compound, case, method, remark, result
atomic C on the Si-terminated C54-TiSi2(111) surface, "axes a < b < c, 1.5 C atoms/nm², most stable site", rev-vdW-DF2, the clean surface is partly reconstructed; a host atom moved far off its site, height of C above the clean surface's top atoms 0.07 Å; distance from C to the nearest Si 1.89 Å; distance from C to the nearest Ti 2.22 Å; Bader charge of C -2.40 e
C in place of one Ni atom 4.0 Å below the ferromagnetic Ni(111) surface, C relaxes off the site, rev-vdW-DF2, -, height of C above the clean surface's top atoms -4.91 Å; displacement of C from the lattice site 1.62 Å; distance from C to the nearest Ni 1.81 Å; Bader charge of C -0.59 e; change in the slab's magnetic moment -2.9 μB; largest displacement of a host atom 0.10 Å
Ru(0001) with one Ru atom 2.1 Å below the surface replaced by C, C relaxes off the site, rev-vdW-DF2, -, height of C above the clean surface's top atoms -0.97 Å; displacement of C from the lattice site 1.76 Å; distance from C to the nearest Ru 1.93 Å; Bader charge of C -0.65 e; largest displacement of a host atom 0.16 Å
Si/Ti-terminated (210) face of TiSi with one carbon atom substituted at a top-layer silicon site, axes b < c < a, rev-vdW-DF2, -, height of C above the clean surface's top atoms -0.50 Å; displacement of C from the lattice site 0.51 Å; distance from C to the nearest Si 2.05 Å; distance from C to the nearest Ti 2.17 Å; Bader charge of C -1.82 e; largest displacement of a host atom 0.35 Å
C in place of one Pd atom 4.5 Å below the Pd(111) surface, C relaxes off the site, rev-vdW-DF2, -, height of C above the clean surface's top atoms -3.34 Å; displacement of C from the lattice site 2.01 Å; distance from C to the nearest Pd 1.97 Å; Bader charge of C -0.23 e; largest displacement of a host atom 0.09 Å
C_Al defect 2.7 Å beneath the Al-terminated (110) surface of γ-TiAl, "indices of the four-atom cell, C relaxes off the site", rev-vdW-DF2, "metastable, as a structure with a displaced host atom lies over 1 eV lower", height of C above the clean surface's top atoms -2.68 Å; displacement of C from the lattice site 2.01 Å; distance from C to the nearest Ti 2.04 Å; distance from C to the nearest Al 2.08 Å; Bader charge of C -2.03 e; largest displacement of a host atom 0.14 Å
C in place of one Sc atom 2.6 Å below the Sc-terminated ScSi(010) surface, "axes c < a < b, C relaxes off the site", rev-vdW-DF2, "run without spin, though it may be magnetic; metastable, as the impurity lies lower away from the site", height of C above the clean surface's top atoms -2.36 Å; displacement of C from the lattice site 1.80 Å; distance from C to the nearest Si 1.88 Å; distance from C to the nearest Sc 2.14 Å; Bader charge of C -2.11 e; largest displacement of a host atom 0.25 Å
the transition state for diffusion of C into the Rh(111) surface, "1.8 C atoms/nm², between its most stable site up to 2.15 Å deep and that 2.15 to 4.3 Å deep", rev-vdW-DF2, -, height of C above the clean surface's top atoms -2.25 Å; distance from C to the nearest Rh 1.81 Å; Bader charge of C -0.35 e
Mo(321) (stepped surface) with C on one top-plane Mo site, C relaxes off the site, rev-vdW-DF2, -, height of C above the clean surface's top atoms -0.67 Å; displacement of C from the lattice site 0.96 Å; distance from C to the nearest Mo 2.12 Å; Bader charge of C -1.24 e; largest displacement of a host atom 0.15 Å